| Crystal | Space group | System | Theory | Result |
|---|---|---|---|---|
| Cu2SiO3 | Cmc21 | - | r²SCAN | magnetic moment 0.00 μB per atom |
| ZrW | Pm-3m | - | GGA-PBE | density 12.10 g/cm³; energy above competing phases 357 meV/atom; cohesive energy 7.05 eV/atom; states at Fermi level 1.64 per eV per atom |
| STF-framework SiO2 at a temperature of 360 K and a pressure of 8 bar | - | 5% Cl2/N2 feed, P_des = 0.02 bar | Our DFT code (PBE-D4) | working capacity 0.983 mmol/g |
| Ga3InAs4 at +1.35% strain | - | - | golden rule with model ε(q) on k·p from HSE with spin-orbit coupling, exact exchange interpolated by composition | log10 of the direct hole Auger coefficient Cp -28.12 cm⁶/s |
| (100) IrB3S3 surface | Cmc21 | - | r²SCAN | semilocal ionisation energy 5.92 eV; semilocal electron affinity 3.23 eV |
| ScCu3ZnIn | R3m | - | r²SCAN | volume 14.9 Å³ per atom |
| NV⁻ (diamond host, strain (−0.4, −0.4, 0)%) | - | - | ΔSCF r2SCAN with Berry-phase dipoles | Stark dipole along z 2.25 D |
| Ru(0001)-supported Rh3Cu with an applied strain of −1.7% at 250 °C | - | - | RPBE | d-band centre -1.79 eV; lowest exchange energy with the second layer 0.60 eV; CO adsorption energy -1.56 eV |
| LiTiO(PO4) | Aem2 | - | DD-r2SCANH | calculated band gap 6.81 eV |
| (001) marcasite-type ruthenium diantimonide surface | Pnnm | - | GGA-PBE | work function 4.31 eV |
| GaAs doped to 10^17.85 cm⁻³ with germanium, grown at 1000 °C in 10^−3.5 bar of hydrogen with the anion chemical potential a fraction 0 of the way from the anion-poor to the anion-rich limit, and subsequently annealed at 350 °C | - | - | HSE (33% exact exchange) with charged-cell correction | acceptor level 0.0522 eV |
| AlSb:Zn ([Zn] = 10^18.5 cm⁻³, growth temperature 900 °C, anion share 0.67) | - | - | VASP (PBEsol) | log10 of the holes per cm³ 18.50; acceptor level 0.0303 eV; supersaturation -0.892 eV |